Computed values

* As5 Bi1 Sb2 Se4 Te8 [Pm, #6]: B1WC (remark: doubtful: it includes the strain energy of another functional's geometry) ΔH_mix relative to Bi₃SbSe₂Te₄ (R3m) and As₃SbSe₂Te₄ (R3m) 11.94 meV/atom